Crystal	System	Functional	Remark	Result
parallel bilayer of SnS2 on HfS2 midway between AbC AbC and AbC BcA stacking	registry given bottom first, anions in caps, strained to a shared lattice constant a	DFT (LDA)	not checked against measurements	E_rel (reference: AbC AbC stacking) 24.90 meV per unit cell; interlayer distance between facing atomic planes 2.966 angstrom; Δφ (electrostatic potential in vacuum, above minus below) -21.3 mV
parallel bilayer of SnS2 midway between AbC AbC and AbC BcA stacking	atomic planes listed from the bottom, A/B/C for anions and a/b/c for cations	DFT (LDA)	not checked against measurements	E_rel (reference: AbC AbC stacking) 29.48 meV per unit cell; interlayer distance between facing atomic planes 2.981 angstrom
parallel-stacked HfSe₂ (top)/ZrSe₂ (bottom) bilayer in the AbC BcA configuration	registry given bottom first, anions in caps, strained to a shared lattice constant a	DFT (LDA)	not checked against measurements; rough, as the gap is nearly or fully closed	E_rel (reference: AbC AbC stacking) 51.70 meV per unit cell; interlayer distance between facing atomic planes 3.067 angstrom; Δφ (electrostatic potential in vacuum, above minus below) 28.8 mV; rigid-layer shear mode frequency 6.8 cm-1; out-of-plane rigid-layer mode frequency 29.4 cm-1
parallel bilayer of ZrSe2 in AbC CaB stacking	atomic planes listed from the bottom, A/B/C for anions and a/b/c for cations	r2SCAN+rVV10	not checked against measurements	E_rel (reference: AbC AbC stacking) 85.13 meV per unit cell; interlayer distance between facing atomic planes 3.689 angstrom
parallel bilayer of HfS2 on ZrS2 midway between AbC AbC and AbC BcA stacking	registry given bottom first, anions in caps, strained to a shared lattice constant a	r2SCAN+rVV10	not checked against measurements	E_rel (reference: AbC AbC stacking) 23.16 meV per unit cell; interlayer distance between facing atomic planes 3.163 angstrom; Δφ (electrostatic potential in vacuum, above minus below) 20.2 mV
parallel-stacked PtSe₂ (top)/SnS₂ (bottom) bilayer in the AbC BcA configuration	registry given bottom first, anions in caps, strained to a shared lattice constant a	HSE06-D3(BJ) on r2SCAN+rVV10 geometries	not checked against measurements; sensitive to the layer spacing, which this method didn't relax	E_rel (reference: AbC AbC stacking) 0.93 meV per unit cell
parallel-stacked SnS₂ (top)/ZrS₂ (bottom) bilayer in the AbC BcA configuration	registry given bottom first, anions in caps, strained to a shared lattice constant a	r2SCAN+rVV10	not checked against measurements	E_rel (reference: AbC AbC stacking) 13.13 meV per unit cell; interlayer distance between facing atomic planes 3.110 angstrom; Δφ (electrostatic potential in vacuum, above minus below) -41.1 mV; rigid-layer shear mode frequency 15.1 cm-1; out-of-plane rigid-layer mode frequency 35.1 cm-1; areal density of electrons transferred from the bottom to the top layer 1.18 ×10¹² cm⁻²
a parallel bilayer of PtS2 on HfS2 midway between AbC AbC and AbC BcA stacking	sites lettered from the bottom, anions in capitals, strained to a common lattice	r2SCAN+rVV10	not checked against measurements	E_rel (reference: AbC AbC stacking) 26.40 meV per unit cell; interlayer distance between facing atomic planes 3.130 angstrom; Δφ (electrostatic potential in vacuum, above minus below) -30.4 mV
parallel bilayer of PtSe2 on HfSe2 midway between AbC AbC and AbC BcA stacking	registry given bottom first, anions in caps, strained to a shared lattice constant a	HSE06-D3(BJ) on r2SCAN+rVV10 geometries	not checked against measurements; sensitive to the layer spacing, which this method didn't relax	E_rel (reference: AbC AbC stacking) 53.13 meV per unit cell
parallel bilayer of SnSe2 on ZrSe2 midway between AbC AbC and AbC BcA stacking	registry given bottom first, anions in caps, strained to a shared lattice constant a	r2SCAN+rVV10	not checked against measurements	E_rel (reference: AbC AbC stacking) 22.99 meV per unit cell; interlayer distance between facing atomic planes 3.243 angstrom; Δφ (electrostatic potential in vacuum, above minus below) -1.3 mV
a parallel bilayer of HfS2 in AbC CaB stacking	sites lettered from the bottom, anions in capitals	r2SCAN+rVV10	not checked against measurements	E_rel (reference: AbC AbC stacking) 72.71 meV per unit cell; interlayer distance between facing atomic planes 3.596 angstrom
a parallel bilayer of PtSe2 on HfS2 with its upper layer shifted 5/12 of the cell's long diagonal from AbC CaB stacking	sites lettered from the bottom, anions in capitals, strained to a common lattice, AbC AbC is at 1/3	r2SCAN+rVV10	not checked against measurements	E_rel (reference: AbC AbC stacking) 11.02 meV per unit cell; interlayer distance between facing atomic planes 3.136 angstrom; Δφ (electrostatic potential in vacuum, above minus below) -18.7 mV
untwisted (0°) bilayer HfSe₂ in the AbC BcA registry	atomic planes listed from the bottom, A/B/C for anions and a/b/c for cations	DFT (LDA)	not checked against measurements; rough, as the gap is nearly or fully closed	E_rel (reference: AbC AbC stacking) 46.61 meV per unit cell; interlayer distance between facing atomic planes 3.081 angstrom; rigid-layer shear mode frequency 6.9 cm-1; out-of-plane rigid-layer mode frequency 27.0 cm-1
parallel bilayer of PtS2 in AbC CaB stacking	atomic planes listed from the bottom, A/B/C for anions and a/b/c for cations	rev-vdW-DF2	not checked against measurements; sensitive to the choice of valence shells	E_rel (reference: AbC AbC stacking) 125.57 meV per unit cell; interlayer distance between facing atomic planes 3.620 angstrom
parallel bilayer of SnSe2 with its upper layer shifted 1/6 of the cell's long diagonal from AbC CaB stacking	sites lettered from the bottom, anions in capitals, AbC AbC is at 1/3	r2SCAN+rVV10	not checked against measurements	E_rel (reference: AbC AbC stacking) 55.76 meV per unit cell; interlayer distance between facing atomic planes 3.560 angstrom
parallel bilayer of PtSe2 in AbC CaB stacking	atomic planes listed from the bottom, A/B/C for anions and a/b/c for cations	DFT (LDA)	not checked against measurements; rough, as the gap is nearly or fully closed	E_rel (reference: AbC AbC stacking) 176.43 meV per unit cell; interlayer distance between facing atomic planes 3.616 angstrom